First-principles data

r²SCAN predicts that the (111) surface of Lu2O3 (space group Ia-3) has a surface energy of 1.2 J/m².
r²SCAN gives the (120) surface of MoRu3P2 (space group Pmn21) a surface energy of 2.1 J/m².
r²SCAN gives the (111) surface of CaZrPd2 (space group Fm-3m) a surface energy of 1.1 J/m².
r²SCAN predicts that a (010)-oriented orthorhombic Cu1 Ga1 Pd3 surface (space group Cmcm) has a surface energy of 1.6 J/m².
r²SCAN predicts that a (30-2)-oriented monoclinic Ni5 Pd7 surface (space group C2/m) has a surface energy of 1.6 J/m².
r²SCAN gives a (103)-oriented tetragonal Ag1 Cu1 Si1 Te4 Zn1 surface (space group I-4) a surface energy of 0.4 J/m².
r²SCAN gives a (111)-oriented monoclinic Cd1 Cu2 S2 Sn1 Te2 surface (space group C2) (remark: may be polar) a surface energy of 0.4 J/m².
r²SCAN predicts that a (100)-oriented monoclinic Bi1 Cs1 S4 Si1 surface (space group P21/c) has a surface energy of 0.1 J/m².